{"formula": "spinel CuRh2S4", "sg": "Fd-3m", "xc": "r²SCAN", "remark": "doubtful: the average over energy may be far from the value at the Fermi level itself, and can even change the other way", "electronic density of states near the Fermi level (within about 0.4 eV) [states/eV per atom]": 0.495}
{"formula": "VMoGe4(010) slab", "sg": "No. 11", "case": "5.2 Å slab", "xc": "r²SCAN", "remark": "doubtful: it includes the strain energy of another functional's geometry", "surface formation energy [J m-2]": 1.70}
{"formula": "ordered PbSe0.6Te0.4", "sg": "No. 12", "xc": "PBEsol", "closest atom–atom distance [Å]": 3.038}
{"formula": "ordered Mg0.6Zn0.4O", "sg": "No. 12", "case": "neutral O monovacancy (next to 3 Mg and 3 Zn), 30-site supercell", "xc": "LDA", "mean outward NN displacement Δr around the defect [Å]": -0.063, "maximum host-atom displacement Δr_max [Å]": 0.267}
{"formula": "WSSe", "sg": "No. 187", "xc": "r2SCAN+rVV10", "V/N [Å³ per atom]": 19.3}
{"formula": "hcp osmium(10-10) slab", "case": "9.4 Å slab", "xc": "PET-OMat-S (machine-learned potential)", "surface formation energy [J m-2]": 3.27}
{"formula": "CdHgSTe", "sg": "R3m", "case": "(11-20) surface, 8.7 Å film", "xc": "PW91", "remark": "doubtful: it includes the strain energy of another functional's geometry", "surface formation energy [J m-2]": 0.10}
{"formula": "ZrCuSiAs", "sg": "No. 129", "case": "neutral Cu monovacancy, 32-site supercell", "xc": "PBE", "electronic density of states near the Fermi level (within about 0.4 eV) [states/eV per atom]": 0.191}